## Ag5BiSe4 (space group C2/m)
r²SCAN shifted to the HSE06 gap+SOC results
theoretical absorption onset relative to the band gap: 0.67 eV
direct optical absorption onset E_onset at 10 μm⁻¹: 1.29 eV
α at 589 nm (direct transitions only): 43 per μm
η_max of an ideal 0.5 μm thick solar cell (direct transitions only): 4.5 %